r²SCAN run on ordered Ga0.25Al0.75As (space group P-43m), (331) slab (remark: may be polar) finished: E_surf = 1.04 J/m²
r²SCAN run on MgAl2SiAs4 (space group P-42m), temperature: 300 finished: maximum directional lattice thermal conductivity at room temperature from the Boltzmann transport equation with r2SCAN = 40.30 W/(m·K), isotopically pure average lattice thermal conductivity at room temperature (r2SCAN, BTE) = 38.07 W/(m·K), four-phonon contribution to the total scattering rate of heat-carrying phonons at room temperature (BTE, r2SCAN) = 14.0 %, phonon MFP at 50% of cumulative κL at room temperature from the Boltzmann transport equation with r2SCAN = 212.7 nm, phononic thermal conductivity κph parallel to the crystallographic a axis at room temperature from the BTE at the r2SCAN level = 36.30 W/(m·K), lattice contribution to the thermal conductivity along b at room temperature (Boltzmann transport, r2SCAN meta-GGA) = 36.30 W/(m·K)
r2SCAN's bands fitted to HSE06's (with spin-orbit coupling) run on BiIrSe3 (space group Pnma), temperature: 600, bands: hse06, carriers: electrons, doping: 19 finished: Eg used (HSE06+SOC) = 0.67 eV
r²SCAN run on MgAl2SiN4 (space group P21) finished: ε_elec from r2SCAN = 4.17
the Bethe-Salpeter equation (on r2SCAN's bands, from G0W0's gap) run on KTeO3 (space group Fm-3m), gap: G0W0 finished: computed excitation energy of the lowest bright exciton (using the G0W0 quasiparticle gap) = 2.10 eV
r2SCANh run on ordered In0.4Al0.6As (space group Imm2) finished: static k value = 11.4
r2SCAN+rVV10 run on ScInS2 (space group R-3m) finished: theoretical density = 4.17 g cm⁻³, formation energy with respect to competing phases = 45 meV per atom, cohesive energy Ec = 4.76 eV per atom
r2SCAN+rVV10 run on SnTaTe2 (space group P-6m2) finished: bulk modulus B = 54 GPa
r²SCAN run on In7HfO12 (space group R-3) finished: theoretical density = 7.29 g cm⁻³, formation energy with respect to competing phases = 89 meV per atom, cohesive energy Ec = 4.89 eV per atom, density of states at the Fermi energy = 0.06 per eV per atom
r²SCAN run on MgRhIn (space group I4mm) finished: rigidity modulus = 47 GPa, modulus of elasticity = 123 GPa
Boltzmann equation in PET-MAD, on a structure that the potential relaxed and DFT didn't run on ordered AlSb0.5P0.5 (space group P-4m2), temperature: 300 finished: fractional contribution of the wave-like channel to κph at room temperature from the BTE using a machine-learning potential (MLP) = 0.11 %, 4-phonon scattering normalised by total scattering for heat-transporting modes at room temperature (phonon Boltzmann equation, MLFF) = 13.5 %, phonon mean free path at 50% cumulative lattice thermal conductivity at room temperature (BTE, machine-learning potential) = 271.0 nm, a-axis lattice thermal conductivity at room temperature (BTE, machine-learned potential) = 41.72 W/(m·K), phononic thermal conductivity κph parallel to the crystallographic b axis at room temperature from the BTE with a machine learning potential (MLP) = 41.72 W/(m·K), lattice thermal conductivity along the c axis at room temperature (BTE, MLIP) = 34.69 W/(m·K)
r2SCAN+U run on Mg2CrTi2O8 (space group P21/c) finished: theoretical density = 4.10 g cm⁻³, formation energy with respect to competing phases = 93 meV per atom
HSE06 run on AuAsTe (space group C2/c) finished: computed E_gap = 0.61 eV
r2SCAN with independent particles and HSE06's gap, where absorption reaches 1 per μm run on K2CuCdSiAs3 (space group Pm) (remark: 0.48 eV above the gap) finished: photon energy at α = 1 × 10⁴ cm⁻¹ = 1.29 eV
r2SCAN+D4 run on LiAgSe (space group R-3m) finished: theoretical density = 5.39 g cm⁻³, density of states at the Fermi energy = 0.003 per eV per atom
a thermal average over PBEsol's bands (fitted to HSE06's) run on Al2SiO5 (space group Cmcm), carriers: holes finished: HSE06 hole conductivity mass m*_cond = 1.959 m₀
r²SCAN run on Be2TeSe (space group P-4m2) finished: magnetic moment = 0.00 μB per atom
r2SCAN+U run on Lu2Cu6In3GaO12 (space group P-31m) finished: theoretical density = 6.86 g cm⁻³, formation energy with respect to competing phases = 38 meV per atom
r2SCAN+U run on NaCuO2 (space group Cmcm), temperature: 300 finished: lattice thermal conductivity along the most conductive direction at room temperature (BTE, r2SCAN+U) = 32.86 W/(m·K), κl,avg (300 K, isotopically pure, BTE, r²SCAN+U) = 14.98 W/(m·K), relative weight of four-phonon processes in the scattering of heat-conducting phonons at room temperature (r2SCAN+U Boltzmann transport) = 13.9 %, mean free path at which the normalized cumulative κph reaches 0.5 at room temperature in r²SCAN+U BTE calculations = 16.9 nm, κL along a at room temperature (BTE, r2SCAN+U) = 32.86 W/(m·K), κ_lat,b (300 K, BTE, r²SCAN+U) = 5.10 W/(m·K)
r²SCAN run on Fe6Co2Sn (space group R-3) finished: magnetic moment = 2.18 μB per atom
Slack's formula on r2SCAN's elastic constants run on LiLa2O2(AsO4) (space group P2/c) finished: κ_lat at room temperature from Slack's equation = 2.0 W/(m·K)
r2SCAN, from the Fermi surface run on SnNb3O8 (space group Pmmm) finished: mean plasma energy ħω_p = 3.67 eV
r2SCAN+rVV10 run on Ga5As5H5IBr4 (space group Pmn21) finished: rigidity modulus = 10 GPa, modulus of elasticity = 25 GPa
HSE06 run on AcGaN2 (space group P212121) finished: computed minimum direct band gap = 3.07 eV